DFT results

[HSE06@PBE] Zn3Be3S4Se2 (Cm): calculated electronic band gap = 3.95 eV
[DFT-PBE] CoTbAs (P63/mmc): unit-cell parameter a = 4.030 Å, c-axis lattice parameter = 15.76 Å